low-cristobalite SiO2(101) with 4.9 single silanol groups per square nanometre, reaction O-SiMe3* + GaMe3 → O-GaMe2* + SiMe4 (inhibitor's displacement; following O-H* + SiMe3(NMe2) → O-SiMe3* + HNMe2; the grafted Si is bonded to one O of the surface), surface cell area 1.63 nm²; rev-vdW-DF2//r²SCAN+rVV10 (remark: not checked against measurements); activation barrier from the adsorbed state: 2.53 eV; TS energy vs. separated reactants: 1.84 eV; reverse activation energy from the adsorbed products: 2.14 eV; overall activation energy, largest rise from any state to a later one, with desorption included: 2.53 eV
ferroelectric Pca2_1 Hf0.5Zr0.5O2(111) film sandwiched between Ru(0001) electrodes under short-circuit conditions, 6 cation planes thick, ordered alloy, hcp Ru strained to fit the film, abrupt single-domain model, polarization counted from cubic fluorite, with W in place of all the outermost cations and 1 O added for each outermost cation at its top interface, at the bottom electrode; LDA on r²SCAN+rVV10 geometries (remark: the same calculation in r2SCAN+rVV10 missed its lab check; includes any change in the interface's bonding); Φ_n(P away from electrode) − Φ_n(P toward electrode): -0.19 eV
gas-phase reaction W((CH3)3CN)2(N(CH3)2)2 → W(CH3C(CH3)N)((CH3)3CN)(N(CH3)2)2 + CH3; r²SCAN+rVV10//PBE0-D3(BJ) (remark: not checked against measurements); molar reaction enthalpy at 298 K: 261.5 kJ/mol
Ru(0001) with adsorbed ClF3 and no other surface species or termination layer, coverage 0.99 per nm², reacted: split into Cl (on Ru) and 3 × F (on Ru), 3 Cl-F bonds opened; r²SCAN+rVV10 (remark: this method missed its lab check); reactive adsorption energy from the gas (negative if exothermic): -10.51 eV
Hf(NMe2)4 adsorbed on chlorinated monoclinic HfO2(-111), with 2.3 terminal Cl and 6.9 bridging Cl per nm², coverage 0.76 × 10¹⁴ cm⁻², molecular state; RPBE-D3//r²SCAN+rVV10 (remark: not checked against measurements); adsorption energy, negative when adsorption is favourable: -0.72 eV
free-standing (100) slab of polar orthorhombic (Pca21) HfO2 with 6 cation layers, polar axis c, 1×2 cell, bare, doped with 1 La for Hf and 1 interstitial H per 51 Å² cell, dopants in the outermost cation layer; r²SCAN+rVV10 (remark: not checked against measurements; the doped film is only metastable); site-averaged lanthanum effective coordination number: 3.8; mean La–ligand bond length: 2.316 Å; mean La Bader charge: 2.19 e; smallest La-to-H distance r_min: 2.92 Å; change in bond vectors far from the dopant atoms (mean): 0.01 Å
Ca–Nb pair (neutral atoms, isolated), lowest electronic state found, positive when Nb carries the partial positive charge; scalar-relativistic r²SCAN; μ at 0.6 Å separation: 2.07 D; μ at 0.7 Å separation: 2.29 D; μ at 0.8 Å separation: 2.85 D; μ at 0.9 Å separation: 1.53 D; μ at 1 Å separation: 0.28 D; μ at 1.1 Å separation: 0.54 D
gas-phase conversion of Al(C2H5)3 to Al(C2H5)2(SiH3) via silylation by Si2H6 with release of SiH3CH2CH3; transition-state theory with Eckart tunneling on ωB97M-V//ωB97X-D3(BJ) (remark: not checked against measurements); log10 k_HPL at 100 °C (k in cm³/molecule/s): -32.6; log10 k_HPL at 200 °C (k in cm³/molecule/s): -28.9; log10 k_HPL at 300 °C (k in cm³/molecule/s): -26.5; log10 k_HPL at 400 °C (k in cm³/molecule/s): -24.7
polar o-ZrO2 with 3.12% of the cations replaced by Ca and 1.56% of the O sites left vacant as compensation, (001) thin film, in-plane biaxial strain -3%, one Zr31CaO63 quasirandom supercell, homogeneous ferroelectric switching along the polar/spacer layer-exchange path; r²SCAN (remark: not checked against measurements); polarization reversal barrier: 48.7 meV per formula unit; relative energy of the reversed state (initial state = 0, dopants not redistributed): 26.1 meV per formula unit; half of the polarisation reversal 2P_s along the c-axis: 56.9 μC/cm2
monoclinic (P21/c) Hf0.5Zr0.5O2 with La on 12.5% of the cation sites, Ti on 6.25% of the cation sites and compensating vacancies on 3.12% of the O sites, stress-free, one quasi-random Hf13Zr13La4Ti2O62 cell; r²SCAN+rVV10 (remark: not checked against measurements); energy relative to the polar orthorhombic Pca2_1 phase: -1.6 meV per formula unit
Si vacancy with added 2 H near the interface of SiO2 on 4H-SiC(11-20), 2.3 Å deep in the 4H-SiC, measured from interface 1; HISS (remark: one site in one model; not checked against measurements); E_bind(2 H) referenced to free atoms, positive for binding, q = -2 for both initial and final states: 8.60 eV; binding energy (positive if bound) relative to 2 free H atoms (Fermi level at the CBM of 4H-SiC): 8.54 eV
electron-impact fragmentation of CHClBr gas into the cation CClBr⁺ and the atomic anion H⁻; B2GP-PLYP-D3(BJ)//ωB97X-D3(BJ) (remark: not checked against measurements); thermochemical threshold E_th(0 K): 12.03 eV
reaction Al(CH3CH(CH2)CH3)2(Cp)* → Al(CH3CH(CH2)CH3)2* + (Cp)* on Al-terminated Al3Ta(110); optB88-vdW//rev-vdW-DF2 (remark: the same calculation in rev-vdW-DF2 missed its lab check; the barrier may be too low, as DFT didn't follow the whole path); transition-state energy relative to the adsorbed reactant: 0.15 eV; E_TS − E(gas-phase reactant): -0.99 eV
IGZO [P2/m], point defect O_i, spin-1/2 centre with charge -1 and pseudo-Cs symmetry, Ga/Zn row-ordered structure; PBEsol on HSE06 geometries (remark: this charge is never the stable one; the state is in doubt); total spin population on the Ga atoms: 0.00 electrons; total spin population on the In atoms: 0.00 electrons; total spin population on the O atoms: 0.99 electrons; total spin population on the Zn atoms: 0.01 electrons
calcium disilicide [R-3m], stoichiometric composition; r²SCAN + transition-state theory with r²SCAN vibrations (remark: this method missed its lab check on diffusion in compounds; a lower path may exist); activation energy for net-transport (non-tracer) diffusion of Ca along the c axis at 300 °C: 5.21 eV; base-10 logarithm of the net-transport diffusion coefficient of calcium along [001], as distinct from its tracer value, in cm²/s at 100 °C: -67.5; base-10 logarithm of the net-transport diffusion coefficient of calcium along [001], as distinct from its tracer value, in cm²/s at 300 °C: -42.9; base-10 logarithm of the net-transport diffusion coefficient of calcium along [001], as distinct from its tracer value, in cm²/s at 400 °C: -36.1; pre-exponential factor of the net-transport (non-tracer) diffusion coefficient of Ca along the c axis: 800 cm²/s; activation volume of the non-tracer, net-transport diffusivity of Ca in the [001] direction: 2.61 atomic volumes
bare Pt(111) substrate, ordered monolayer of the thiol C6H6S (R-SH → RS* + ½ H2, R = phenyl), packing density 3.75 molecules/nm², 1 per supercell; optB88-vdW on rev-vdW-DF2 geometries (remark: not checked against measurements; noisy by about 0.05 eV); bare-surface work function Φ_0: 6.00 eV
product-side complex on the gas-phase ligand-exchange pathway from Nb(CH3)3Cl2 + AlH3 to NbH(CH3)3Cl + AlH2Cl, 2S+1 = 1; ωB97X-D3(BJ); entropy relative to the separated reactants at 298 K and 1 bar: -155.9 J/(mol K); Nb–Al bond length (additional bond between the reactants): 2.76 Å; MBO of the extra Nb–Al bond between the two reactants: 0.47; Nb–H bond length (additional bond between the reactants): 1.90 Å; MBO of the extra Nb–H bond between the two reactants: 0.47; Hirshfeld charge of the first reactant fragment: -0.05 e
gas-phase dissociative electron attachment e⁻ + Si(iBu)Cl2 → Si(iBu)Cl + Cl⁻; PBE0-D3(BJ)//ωB97X-D3(BJ) (remark: not checked against measurements); thermochemical threshold E_th(0 K): 0.06 eV
clean copper (111) surface, reaction Hf(NMe2)4 → Hf(NMe2)3* + NMe2* (Hf(NMe2)4 = tetrakis(dimethylamido)hafnium) at a full inhibitor layer of 3-hexyne (bound by hexyne → C6H9* + ½ H2; 2.7 per nm²), 1.48 nm² surface unit cell; optB88-vdW//r²SCAN+rVV10 (remark: not checked against measurements; an unconfirmed saddle); apparent activation energy relative to the separated reactants: 1.25 eV; E_a from the adsorbed state: 2.09 eV
gaseous B(CF3)2, name: bis(trifluoromethyl)boron; ωB97M-V//ωB97X-D3(BJ) (remark: not checked against measurements); first vertical ionization energy: 10.35 eV; adiabatic ionisation potential (AIP) for forming the rearranged cation: 5.49 eV; vertical electron affinity (VEA): 1.64 eV
the reaction CH2OH* → CH2* + OH* on N/Ti-terminated TiN(100); RPBE//rev-vdW-DF2; transition-state energy relative to the adsorbed reactant: 0.74 eV
gas-phase reaction BH2OC(CF3)(CHC(CF3)(O)) → BOC(CF3)(CHC(CF3)(O)) + H2; ωB97M-V//PBE0-D3(BJ) (remark: not checked against measurements); molar reaction enthalpy at 298 K: 222.2 kJ/mol
a-Al2O3 with an OH site density of 7.2 sites/nm², trimethylgallium adsorbed on a full inhibitor layer of aniline (bound by aniline + OH* → C6H6N* + H2O; 4.5 per nm²), 1.11 nm² surface unit cell; transition-state theory on optB88-vdW//r²SCAN+rVV10 (remark: not checked against measurements; one patch of a glass that a learned potential made; the slab has a lower form; with estimated vibrations); log10 of the rate constant for non-dissociative desorption in s⁻¹ at 150 °C: 11.3; log10 of the rate constant for non-dissociative desorption in s⁻¹ at 250 °C: 12.2; log10 of the rate constant for non-dissociative desorption in s⁻¹ at 350 °C: 12.8
gas-phase reaction [PbF2]2 → 2 PbF2; a collision-limit estimate on r²SCAN-D4//PBE0-D3(BJ) (remark: not checked against measurements); log10 of an upper bound on the high-pressure rate constant in s⁻¹ at 200 °C: -1.5; log10 of an upper bound on the high-pressure rate constant in s⁻¹ at 300 °C: 1.9; log10 of an upper bound on the high-pressure rate constant in s⁻¹ at 400 °C: 4.3